| crystal | space group | system | theory | remark | result | measured |
|---|---|---|---|---|---|---|
| TiNiGe2 | Pmn2_1, No. 31 | uniaxial strain ∥ [100]: -0.75% | DFT (PBEsol) | - | maximum distance from Ti to its first-shell neighbors 2.650 Å; average transverse strain 0.330 % | - |
| NiPtGeSi | Pm | - | BLYP | - | DOS at the Fermi level 0.316 states/eV per atom | - |
| ordered BaHf0.5Zr0.5O3 | Fm-3m, No. 225 | under biaxial strain of -1% in the (001) plane | SevenNet-l3i5 (machine-learned potential) | - | volume 14.9 Å³ per atom | - |
| GaSbSTe2 | - | free-standing 2D crystal | DFT (PBEsol) | - | mean NN distance 2.739 Å; geometric thickness (center to center of the outermost atoms) 6.617 Å; unit-cell parameter a 4.008 Å; average distance from the Ga site to its 6 nearest neighbors 2.829 Å | - |
| MnFeCo3Ni3 | R-3m | +0.75% biaxial strain in the (0001) plane | MACE-MPA-0 (machine-learned potential) | - | strain-induced change in total energy 1.517 meV per atom; mean biaxial stress (tension positive) 2.821 GPa | - |
| SnV2CGe2 | I-4m2, No. 119 | - | DFT (r2SCAN) | - | N(E) within ~0.2 eV of E_F 0.603 states/eV per atom | - |
| LiAgCO3 | P2_1/c, No. 14 | ordered P21 structure with 83% unlike-atom pairs | HSE06@PBE | - | calculated E_gap 3.48 eV | - |
| La2CrO6 | I-42m | -1% biaxial strain in the (001) plane | PET-OMat-S (machine-learned potential) | - | strain-induced change in total energy 1.342 meV per atom; mean biaxial stress (tension positive) -1.341 GPa | - |
| K2Na2GeSe4 | Fddd | - | DFT (PBE) | - | CBM effective mass 0.25 m_e | - |
| ordered MnSe0.5Te0.5 | P3m1, No. 156 | - | DFT (PBEsol) | not the ground state; without LO-TO splitting | highest optical phonon frequency at Γ 229 1/cm | - |
| LaPd2Al3 | P6/mmm, No. 191 | - | MACE-MPA-0 (machine-learned potential) | - | modulus of rigidity (Hill average) 46.92 GPa; VRH Young's modulus 120.2 GPa; single-crystal elastic constant C11 140.3 GPa; single-crystal elastic constant C12 56.87 GPa; single-crystal elastic constant C13 66.92 GPa; single-crystal elastic constant C33 167.8 GPa | - |
| InScTe3 | Cc, No. 9 | - | MACE-MPA-0 (machine-learned potential) | doubtful: it relaxed to a cell whose proportions differ from the given one's by over 8% | lowest ω_opt(Γ) (< 0 if imaginary) 32.16 1/cm | - |
| carborundum | P3m1, No. 156 | under uniaxial strain of +3% in the [0001] direction, other dimensions fixed | GW (G0W0 from PBE) | - | calculated direct band gap 3.770 eV | unstrained SiC (3C, F-43m): smallest direct gap = 6.0 eV (298 K) |
| WMo3 | P2/m | - | EAM (force field) | - | incompressibility 289 GPa | - |
| C15 TaV2 | - | lattice parameters set to HfV2 values | DFT (PBEsol) | - | mean NN distance 2.706 Å; average distance from the Ta site to its 16 nearest neighbors 3.033 Å | - |
| Mg3Si2GeAs6 | P31m | - | DFT (PBEsol) | - | ΔH_f -0.11 eV/atom | - |
| Cs2GdAgCl6 | Fm-3m, No. 225 | - | PBE+U | - | ΔH_f -2.24 eV/atom | - |
| Mg2Pb3S4Se | Imm2 | - | PET-MAD-S 1.6 (machine-learned potential) | - | ΔH_f -1.00 eV/atom | - |
| YAu4Al8 | I4/mmm | - | DFT (PBEsol) | - | N(E) within ~0.4 eV of E_F 0.348 states/eV per atom | - |
| Co5Pd3 | P-6m2, No. 187 | - | MACE-MPA-0 (machine-learned potential) | - | ΔH_f 0.08 eV/atom | - |
| disilicon dinitride oxide | Cmc2_1, No. 36 | under uniaxial strain of +2% in the [100] direction, other dimensions fixed | HSE06@PBE | - | calculated E_gap 6.16 eV | - |
| ordered CdSe0.5Te0.5 | P3m1, No. 156 | - | SCAN | doubtful: it includes the strain energy of another functional's geometry | ΔH_f -0.57 eV/atom | - |
| Si4GeC3 | P-43m, No. 215 | under biaxial strain of +3% in the (001) plane | DFT (PBEsol) | - | volume 13.1 Å³ per atom | - |
| ordered InAs0.5Sb0.5 | P3m1, No. 156 | - | DFT (PBE) | doubtful | single-crystal elastic constant C44 17.48 GPa; Poisson's ratio (Hill) 0.294; Vickers hardness (empirical model) 2.978 GPa; longitudinal sound speed in the polycrystalline material 3.550 km s⁻¹; polycrystalline transverse sound velocity 1.919 km s⁻¹; Θ_D (elastic) 198.7 K | - |